Compound & System & Theory & Remark & Core-level Hf 4f7/2 binding-energy shift (relative to the substrate's own line) [eV] \\
\hline
HfO$_2$ (amorphous, 6.7 surface F per nm²) & surface Hf atom (bonded to 3 O and 3 F, and to S of the adsorbate; 2.7 Å below the adsorbate-free surface's top heavy atom) beside intact adsorbed EtSH, coverage 0.84 per nm² & PBEsol ΔSCF on r2SCAN+rVV10 geometries & its lab check passed, but had no case like this; one small patch, and a learned potential made the glass; the surface is metastable, as it has a lower form; less sure for a transition metal in a compound & 0.58 \\